Calculated properties

crystal	symmetry	case	functional	calculated electronic band gap [eV]
hexagonal Ti4Ag2Au3C3	P63/mmc, hexagonal	-	r2SCAN meta-GGA	0.00
monoclinic Cu3WAsSe3	P2, monoclinic	NM calculation	r2SCAN meta-GGA	0.95
orthorhombic RbY2AgSe4	Cmcm, orthorhombic	-	HSE06 hybrid DFT	1.97
K4NaInS4	I222	-	r2SCAN+rVV10	2.93